DFT results

Q: What does PBEsol ΔSCF on r2SCAN+rVV10 geometries give for a Cl atom (bonded to Mo) of intact adsorbed MoO2Cl2 on aminated (001)-oriented monoclinic HfO2 with surface densities of 3.8 nm⁻² for bridging NH2 and 3.8 nm⁻² for bridging OH (θ = 0.95 nm⁻²) (remark: its lab check passed, but had no case like this; the surface is metastable, as it has a lower form)?
A: The BE(Cl 2p3/2) relative to E_vac of the surface prior to adsorption (single-line experimental calibration) is 203.44 eV.

Q: What does r2SCAN ΔSCF on r2SCAN+rVV10 geometries give for a Cl atom (bonded to Al of the surface) of reacted SiH2Cl2 (split into ClH2Si (on Al and F) and Cl (on Al)) on AlN(0001) with a 3:4 ratio of adsorbed F to top-layer Al (θ = 1.00 nm⁻²) (remark: its lab check passed, but had no case like this; the slab has an unscreened polarization field; the slab's own field lowers the top's lines by roughly 0.55 eV against the substrate's; other products may be lower)?
A: The BE(Cl 2p3/2) relative to E_vac of the surface prior to adsorption (single-line experimental calibration) is 204.30 eV.

Task: estimate the HSE06 ΔSCF on r2SCAN+rVV10 geometries result for a Cl atom (bonded to Sn; Cl-Sn 2.34 Å) of intact adsorbed SnCl4 on α-cristobalite SiO2(101) with OSiMe3 and OH coverages of 2.4 and 2.4 nm⁻² (θ = 0.61 nm⁻²) (remark: its lab check passed, but had no case like this; one of several forms of this termination).
Answer: BE(Cl 2p3/2) relative to E_vac of the surface prior to adsorption (single-line experimental calibration) 204.05 eV

Task: estimate the HSE06 ΔSCF on r2SCAN+rVV10 geometries result for a Cl atom (bonded to Zr of the surface; accepting an H bond from O) of reacted HfCp2Cl2 (split into C10H10ClHf (on O) and Cl (on Zr)) on hydroxylated monoclinic ZrO2(-111), with 4.5 bridging OH per nm² (coverage 0.75 per nm²) (remark: its lab check passed, but had no case like this; other products may be lower).
Answer: BE(Cl 2p3/2) relative to E_vac of the surface prior to adsorption (single-line experimental calibration) 202.58 eV